Task: estimate the r2SCAN meta-GGA result for an In atom (neighbours O at 2.07, 2.09, 2.10, 2.10 and 2.24 Å; nearest metal Zn at 3.10 Å) in a-InGaZnO4 obtained at a quenching rate of 3 K ps⁻¹ (no defects, quench #2) (remark: not checked against measurements; a learned potential made the glass).
Answer: In 1s BE shift (initial state only) vs. mean In BE of the defect-free film -0.07 eV

Task: estimate the transition-state theory on RPBE//r2SCAN+rVV10 result for the reaction O-Hf(C5H5)(NMe2)2* + O3 → O-Hf(NMe2)2(C5H5O3)* (oxidant's insertion; following O-H* + HfCp(NMe2)3 → O-Hf(C5H5)(NMe2)2* + HNMe2; the grafted Hf is bonded to one O of the surface) on α-cristobalite SiO2(101) surface with a single-silanol density of 4.9 nm⁻² (cell cross-section 1.63 nm² parallel to the surface) (remark: not checked against measurements; a lower path may exist; a spin crossing wasn't calculated; one determinant describes ozone poorly).
Answer: log rate (base 10, s⁻¹ per free site) with the gas at 1 Torr as the initial state, at 100 °C -5.5, log rate (base 10, s⁻¹ per free site) with the gas at 1 Torr as the initial state, at 200 °C -4.1, log rate (base 10, s⁻¹ per free site) with the gas at 1 Torr as the initial state, at 300 °C -3.2 and log rate (base 10, s⁻¹ per free site) with the gas at 1 Torr as the initial state, at 400 °C -2.5